{"compound": "AgGeSiP3", "space_group": "Cm, #8", "method": "HSE06 hybrid DFT", "calculated least direct gap [eV]": 0.40, "calculated band gap with spin-orbit coupling [eV]": 0.31, "calculated least direct gap with spin-orbit coupling [eV]": 0.40}
{"compound": "Li7H5O", "space_group": "Cmcm, #63", "method": "HSE06 hybrid DFT", "calculated least direct gap [eV]": 4.77, "calculated band gap with spin-orbit coupling [eV]": 4.67}